DFT results

With r²SCAN, we obtain for orthorhombic Mo2S2Se4W (Amm2, No. 38) a formation enthalpy of -0.78 eV atom⁻¹.